Cr5Al [P4/mmm], (1 0 1)-oriented surface, 8.2 Å film by PBEsol+DMFT → largest paramagnetic-state d-shell local moment at long times 4.415 μB, largest instantaneous d-shell magnetic moment 4.494 μB